First-principles data

HgPb2SnS4 (Cmmm) | DFT-PBEsol | theoretical bandgap energy 0.0 eV
C10F8 (P2_1/c) | HSE03+SOC | theoretical bandgap energy 3.8 eV